Simulation summary

wet-etch step in which HCl in water breaks the Si-O bond of the SiO2 cluster model Si(OSiH3)2(OH)-OSiH3, 3 more waters included explicitly, 1 mol dm⁻³ etchant with its components already associated, proceeds associatively, not by the lowest path found by r²SCAN-D4/SMD//B3LYP-D4 (remark: this method missed its lab check) -> Gibbs energy of activation at 25 °C taken as the largest increase from the reactants or any preceding minimum 99.5 kJ/mol
the aqueous cleavage of the Al-O bond of [Al(OH)3-OSi(OH)3]⁻ (a cluster model of a silicate of Al) by H2O2 (keeping its O-O bond), 3 further explicit waters, etchant at 1 mol/L, a path on which the metal first binds the new group by r²SCAN-D4/SMD//B3LYP-D4 (remark: this method missed its lab check; the metal has fewer neighbors than in many solids, so may react far more easily than its film; the metal may hold too few waters; ωB97M-V's barriers on metals are below measured ones; forms with a further bridge, which can be much lower, were left out) -> Gibbs energy of activation at 25 °C taken as the largest increase from the reactants or any preceding minimum 57.9 kJ/mol, log10 of the Eyring rate constant per bond (s⁻¹) at 25 °C and 1 M etchant 2.6